Within ωB97X-D3(BJ), gaseous Mo(NCMe)2⁺ (sextet, rearranged, cation of: bis(acetonitrile)molybdenum) is found to have a shortest Mo-N distance of 2.151 Å.